DFT results

clean GaN(10-10) surface under −3.0% in-plane strain, neutral Al atom on Ga's site, 1.24 nm² cell by r2SCAN+rVV10 → avg. Al-host bond length (top atomic layer) 1.80 Å, average Al–host bond length for Al in the second atomic layer 1.86 Å, avg. Al-host bond length (Al in atomic layer 3) 1.88 Å, mean length of the Al atom's bonds to the host (in the fourth atomic layer) 1.87 Å, mean distance from aluminum in the sixth atomic layer to its bonded host neighbours 1.87 Å